Computed values

## Na2LiLu3Rh3Sb3 (Imm2)
AM05 results
remark: doubtful: it includes the strain energy of another functional's geometry
formation energy referenced to the F-43m phases of LiLuRhSb and NaLuRhSb: 4.601 meV/atom